## AlZnAsS (R3m)
PBEsol results
hole effective mass mh* harmonically averaged over directions: 0.268 m0
GH: 36.88 GPa
E_VRH: 94.58 GPa
stiffness matrix element C11: 128.7 GPa
stiffness matrix element C12: 46.94 GPa

## Au4K2AsPSe8 (P222)
r2SCAN results
hole effective mass mh* harmonically averaged over directions: 0.605 m0
median of the optical transition energies: 4.647 eV
alloy formation enthalpy from the I222 parent compounds KAu2PSe4 and KAu2AsSe4: 0.240 meV per atom

## ScPoBr (Pmmn)
r²SCAN+D3(BJ) results
remark: doubtful
hole effective mass mh* harmonically averaged over directions: 0.301 m0

## La3Cs3TeS5 (Cm)
r2SCAN results
hole effective mass mh* harmonically averaged over directions: 0.931 m0
alloy formation enthalpy from the R-3m parent compounds CsLaS2 and CsLaTe2: 16.51 meV per atom